DFT results

DFT-r2SCAN gives an H at an O vacancy site in amorphous In Sn oxide with In and Sn in the atomic ratio 5:1 (remark: a learned potential made the glass; not checked against measurements; the RPA puts such levels lower in energy; some of its traps are shallow in r2SCAN, and may ionise in a larger cell; leaves out sites that trap nothing; at some sites another trap is over 1 eV lower) a standard deviation of the ε(+1/-1) transition level across defect sites of 0.34 eV and a SD of the (+1/-1) CTL over sites, with any downhill hop taken in both charge states of 0.43 eV.

HSE06 (relaxed in HSE06) predicts that an H at an O vacancy site in amorphous In Hf oxide with In and Hf in the atomic ratio 5:1 (remark: a learned potential made the glass; not checked against measurements; the RPA puts such levels lower in energy; leaves out sites that trap nothing; some of its traps are shallow in r2SCAN, and may ionise in a larger cell) has a SD of the (+1/-1) CTL over sites, with any downhill hop taken in both charge states of 0.38 eV.

HSE06 (relaxed in HSE06) gives oxygen vacancy (V_O) in amorphous indium gallium tin oxide with In:Ga:Sn = 1:1:1 (remark: a learned potential made the glass; not checked against measurements; the RPA puts such levels lower in energy; some of its traps are shallow in r2SCAN, and may ionise in a larger cell) a standard deviation of the ε(+2/0) transition level across defect sites of 0.45 eV, a SD of the (+2/0) CTL over sites, with any downhill hop taken in both charge states of 0.44 eV and a σ_sites of the +2/0 transition level, both charges at a single site of 0.35 eV.

DFT-r2SCAN gives interstitial H in non-crystalline In-W oxide of metal ratio In:W = 14:1 (remark: a learned potential made the glass; not checked against measurements; the RPA puts such levels lower in energy; single trapped electrons weren't searched, and may be lower in hybrids; some of its traps are shallow in r2SCAN, and may ionise in a larger cell) a standard deviation of the ε(+1/-1) transition level across defect sites of 0.17 eV and a SD of the (+1/-1) CTL over sites, with any downhill hop taken in both charge states of 0.16 eV.